First-principles data

* AgZrVO5 in C2/c: r2SCAN B 35.0 GPa
* CsW2O2F9 in P2/c: r2SCAN electric field gradient (EFG) Vzz at oxygen nuclei -4.78 ×10²¹ V/m², electric field gradient asymmetry η at the oxygen nucleus 0.06, unsigned quadrupole coupling constant (QCC) of O 2.96 MHz, maximum oxygen nuclear quadrupole resonance (NQR) frequency 0.887 MHz
* Ga3HfBr7 in Cm: r2SCAN+rVV10 shifted to the HSE06 gap long-wavelength refractive index 2.21, high-frequency dielectric constant 4.87, refractive index at a wavelength of 589 nm 2.34, birefringence Δn at long wavelengths 0.079, Δn at 589 nm 0.114, Abbe coefficient 11
* CuInTeS in Cc: r2SCAN+rVV10 band gap pressure coefficient 52.7 meV/GPa, calculated slope of Eg versus the natural logarithm of volume -3.32 eV, calculated volume deformation potential of the minimum direct band gap -3.32 eV, B 62.9 GPa
* Sc3RhIr2Sn3 in P-62m, 119Sn Mössbauer spectrum: r2SCAN δIS (Sn, rel. to CaSnO₃ or SnO₂) 1.58 mm/s, Sn quadrupole splitting -1.01 mm/s, electric field gradient (EFG) Vzz at tin nuclei 12.0 ×10²¹ V/m², electric field gradient asymmetry η at the tin nucleus 0.29
* La₂RhCuZn₄ in Amm2, #38: r2SCAN reflectance at 450 nm 55 %, reflectance at 550 nm 57 %, reflectance at 633 nm 54 %, reflectance at 650 nm 54 %
* SrRuGa in P4/nmm, #129: r2SCAN ε2 at 0.5 eV excluding the intraband (Drude) term 5.1, ε2 at 0.75 eV excluding the intraband (Drude) term 5.6, ε2 at 1 eV excluding the intraband (Drude) term 8.4, ε2 at 1.25 eV excluding the intraband (Drude) term 12, ε2 at 1.5 eV excluding the intraband (Drude) term 16, ε2 at 2 eV excluding the intraband (Drude) term 14
* dizinc titanate in C2/m, #12: HSE06 calculated band gap Eg 3.98 eV; vs observed: Zn2TiO4 (cubic inverse spinel, Fd-3m): optical gap = 3.44 eV (direct Tauc plot, phase assigned within multiphase powder, diffuse reflectance Tauc plot)
* NbRh₆Zn₅ in Cmmm, #65: r2SCAN ε2 at 0.5 eV excluding the intraband (Drude) term 56, ε2 at 0.75 eV excluding the intraband (Drude) term 33, ε2 at 1 eV excluding the intraband (Drude) term 30, ε2 at 1.25 eV excluding the intraband (Drude) term 26, ε2 at 1.5 eV excluding the intraband (Drude) term 24, ε2 at 2 eV excluding the intraband (Drude) term 22
* NiCr2PaO8 in I-4m2: r2SCAN+U magnetisation μ0M 0.078 T
* Tl₂AgVS₄ in C2/c, #15: r2SCAN+rVV10 energy above hull (E_hull) 0.0 meV per atom, E_coh per atom 3.79 eV atom⁻¹, volumetric mass density 5.74 g cm⁻³, formation enthalpy with spin-orbit coupling -0.615 eV atom⁻¹
* Mn5PdS8 in F-43m: r2SCAN + spin-orbit coupling orbital contribution to the Pd magnetic moment with spins oriented along the a axis 0.072 μ_B